1. MoC (molybdenum monocarbide) in P-6m2, no. 187, In diffusion via vacancies, replacing carbon, with a carbon-site vacancy as its partner: RPBE on r2SCAN geometries (remark: the same calculation in r2SCAN missed its lab check; an upper bound) extrinsic diffusion activation energy (fixed vacancy concentration) 1.95 eV
2. TaB2 (tantalum diboride) in P6/mmm, no. 191, Cr diffusion via vacancies, replacing tantalum, with a tantalum-site vacancy as its partner: optB86b-vdW on r2SCAN geometries (remark: the same calculation in r2SCAN missed its lab check) extrinsic diffusion activation energy (fixed vacancy concentration) 5.11 eV
3. ScAl in Pm-3m, no. 221, In diffusion via vacancies, replacing aluminum, with an aluminum-site vacancy as its partner: DFT-r2SCAN (remark: this method missed its lab check; an upper bound) extrinsic diffusion activation energy (fixed vacancy concentration) 2.67 eV
4. TiC (titanium monocarbide) in Fm-3m, no. 225, Sc diffusion via vacancies, replacing titanium, with a titanium-site vacancy as its partner: DFT-r2SCAN (remark: this method missed its lab check; an upper bound; a lower path may be missing) extrinsic diffusion activation energy (fixed vacancy concentration) 5.67 eV
5. Ta2AlC in P6_3/mmc, no. 194, Nb diffusion via vacancies, replacing aluminum, with an aluminum-site vacancy as its partner: RPBE on r2SCAN geometries (remark: the same calculation in r2SCAN missed its lab check) extrinsic diffusion activation energy (fixed vacancy concentration) 1.28 eV
6. Ni2Al3 in P-3m1, no. 164, Zn diffusion via vacancies, replacing aluminum, with an aluminum-site vacancy as its partner: PBEsol on r2SCAN geometries (remark: the same calculation in r2SCAN missed its lab check; an upper bound) extrinsic diffusion activation energy (fixed vacancy concentration) 0.63 eV